DFT results

DFT (r2SCAN) run on AgInTe₄Zn₂ (space group I4̄2m, no. 121) finished: calculated density = 5.74 g cm⁻³, ΔE vs. competing phases = 11 meV atom⁻¹, crystal binding energy relative to isolated atoms = 2.62 eV per atom